{"formula": "GaNb4C2P", "sg": "P-6m2", "xc": "rSCAN", "remark": "doubtful: it includes the strain energy of another functional's geometry", "formation energy per atom [eV atom⁻¹]": -0.8}